We ran r2SCAN+rVV10 on the reaction S-S + H2 → S-H + H-S of one molecule with one S-S bond in a-GeS₂ (at one 2.06 Å bond picked for a low transition state, for a low product and as typical, with the attacked S bonded to 1 S and 1 Ge, and the leaving S to 1 S and 1 Ge at an angle of 101° to the bond, with the molecule beside it, before it reacts) (remark: a learned potential made the glass) and found that its Bader charge of the attacked S is -0.29 e, its Bader charge of the leaving S is -0.30 e, its Bader charge of the molecule's attacking H is 0.01 e and its Bader charge of the transferred H is -0.03 e.